First-principles data

According to DFT-r2SCAN, BaSr2Si3O9 in No. 2 has a max. polar LO freq. of 1093 cm⁻¹. According to r²SCAN+U and HSE06, YFeGe2O7 in No. 12 has a low-frequency dielectric constant of 13.